First-principles data

a-InGaZnO4 (cooled at 270 K/ps) with interstitial H, structure 3, 168 atoms per cell, EF = EC, μ = ½E(H2); HISS (remark: a learned potential made the glass; not checked against measurements); formation energy of the most favorable site in the +1 charge state -1.13 eV; formation energy E_f at the most favorable site for charge -1, with the -1 state restricted to the hydride 0.29 eV